{"formula": "RuRhAl2", "sg": "Fm-3m, #225", "case": "using the RuCoAl2 cell parameters", "xc": "r2SCAN", "second-order elastic constant C44 [GPa]": 159.3, "Poisson's ratio (Voigt–Reuss–Hill average)": 0.267, "polycrystalline longitudinal elastic wave velocity vl [km s⁻¹]": 7.633, "transverse sound velocity vt of the polycrystalline aggregate [km s⁻¹]": 4.305, "Debye temperature (elastic) [K]": 617.2}
{"formula": "ordered Ge0.8Si0.2", "sg": "Imma, #74", "case": "-1.5% biaxial strain parallel to (001)", "xc": "GFN1-xTB (tight binding)", "strain energy Es [meV/atom]": 3.836, "average in-plane normal stress (+ tensile, − compressive) [GPa]": -1.754}
{"formula": "Fe5Co4Pd", "sg": "P4/mmm, #123", "xc": "PBE", "spin polarization near the Fermi level [%]": -58.17, "maximum site-projected spin moment [μ_B]": 2.891}
{"formula": "BiSb3S6", "case": "isolated sheet, using the BiSb3Se6 cell parameters", "xc": "r2SCAN+rVV10", "calculated VBM–CBM gap [eV]": 0.74}
{"formula": "h-BN", "sg": "P6_3/mmc, #194", "case": "-2.25% biaxial strain parallel to (0001)", "xc": "r2SCAN", "remark": "doubtful", "hole conductivity effective mass (directional harmonic mean) [m_0]": 0.947}
{"formula": "Bi2Te3", "case": "sheet", "xc": "MACE-MPA-0 (machine-learned potential)", "remark": "without LO-TO splitting", "highest phonon wavenumber at q = 0 (without LO–TO splitting) [cm^-1]": 162}
{"formula": "ZrPdNi2Si4", "sg": "Pm, #6", "case": "+3% biaxial strain parallel to (001)", "xc": "PBEsol", "DOS within ~0.4 eV of EF [states/eV per atom]": 0.433, "strain energy Es [meV/atom]": 7.852, "average in-plane normal stress (+ tensile, − compressive) [GPa]": 3.158}
{"formula": "Mo2S3Se", "sg": "P3m1", "xc": "LDA", "remark": "without LO-TO splitting", "highest phonon wavenumber at q = 0 (without LO–TO splitting) [cm^-1]": 468}
{"formula": "CoF3", "sg": "R-3c", "xc": "PBEsol", "total magnetic moment per atom [μB per atom]": 0.68}
{"formula": "t-PtBi2", "xc": "WC", "DOS within ~0.2 eV of EF [states/eV per atom]": 0.405}
{"formula": "MgZn2O3", "sg": "Cmc2_1, #36", "case": "shear strain of +1.5% between the [010] and [100] directions", "xc": "LDA", "average distance from each atom to its closest neighbor [Å]": 1.946, "smallest first-neighbour distance of oxygen [Å]": 1.944, "longest center-to-vertex distance in the O coordination polyhedron [Å]": 1.959}
{"formula": "H2CoO2", "sg": "P-3m1", "case": "+1.6% biaxial strain in the (0001) plane", "xc": "rev-vdW-DF2", "spin polarization near the Fermi level [%]": -99.88, "maximum site-projected spin moment [μ_B]": 2.615, "strain energy Es [meV/atom]": 2.273, "average in-plane normal stress (+ tensile, − compressive) [GPa]": 2.527}
{"formula": "In6P5As", "sg": "C222, #21", "xc": "PBEsol", "longest center-to-vertex distance in the In coordination polyhedron [Å]": 2.613}
{"formula": "PtCu5", "sg": "Cmmm, #65", "xc": "r2SCAN", "lattice constant a [Å]": 3.692, "b lattice parameter [Å]": 10.79, "length of lattice vector c [Å]": 3.674, "ρ [g/cc]": 11.63, "average distance from each atom to its closest neighbor [Å]": 2.544, "smallest first-neighbour distance of platinum [Å]": 2.597}
{"formula": "TiCr3Al2C2", "sg": "P3m1, #156", "case": "+1% uniaxial strain parallel to [11-20]", "xc": "MACE-MPA-0 (machine-learned potential)", "strain energy Es [meV/atom]": 0.929, "uniaxial stress σ (positive in tension) [GPa]": 2.527}
{"formula": "CaH2O2", "sg": "P-3m1, #164", "case": "+3% biaxial strain parallel to (0001)", "xc": "LDA", "calculated VBM–CBM gap [eV]": 3.81}